## Y,P-codoped polar orthorhombic Hf0.5Zr0.5O2 (Pca2₁) with 3.12% Y and 3.12% P on the cation sites, stress-free, one quasi-random Hf15Zr15YPO64 cell
DFT-PBEsol results
remark: not checked against measurements
arithmetic mean of the Voigt and Reuss bulk moduli: 199 GPa
Hill average of the shear modulus, μ_H: 96 GPa

## Mg-doped m-ZrO2 (space group P21/c), 3.12 cat.% Mg, with 1.56% compensating and 1.56% uncompensated vacancies on the O sites, stress-free, one quasi-random Zr31MgO62 cell
r²SCAN+rVV10 results
remark: not checked against measurements
arithmetic mean of the Voigt and Reuss bulk moduli: 170 GPa
Hill average of the shear modulus, μ_H: 87 GPa

## scandium-doped Hf0.25Zr0.75O2 in the polar Pca2_1 phase, Sc on 12.5% of cation sites with compensating V_O on 3.12% of O sites, stress-free, one quasi-random Zr21Hf7Sc4O62 cell
DFT-PBEsol results
remark: not checked against measurements
arithmetic mean of the Voigt and Reuss bulk moduli: 196 GPa
Hill average of the shear modulus, μ_H: 80 GPa

## tetragonal P42/nmc Hf0.25Zr0.75O2 with Ti substituting 3.12% of the cations, stress-free, one quasi-random Zr24Hf7TiO64 cell
r²SCAN+rVV10 results
remark: not checked against measurements
arithmetic mean of the Voigt and Reuss bulk moduli: 194 GPa
Hill average of the shear modulus, μ_H: 66 GPa

## Si,Ti-codoped polar orthorhombic ZrO2 (Pca2₁) with 3.12% Si and 3.12% Ti on the cation sites, stress-free, one quasi-random Zr30SiTiO64 cell
DFT-HSE06 results
remark: not checked against measurements; the polar phase is strongly distorted
arithmetic mean of the Voigt and Reuss bulk moduli: 189 GPa
Hill average of the shear modulus, μ_H: 76 GPa

## tetragonal (P42/nmc) ZrO2 with N on 3.12% and Cl on 3.12% of the anion sites, stress-free, Zr32O60N2Cl2 cell
r²SCAN+rVV10 results
remark: not checked against measurements; the tetragonal cell is distorted, and is tetragonal only on average
arithmetic mean of the Voigt and Reuss bulk moduli: 174 GPa
Hill average of the shear modulus, μ_H: 43 GPa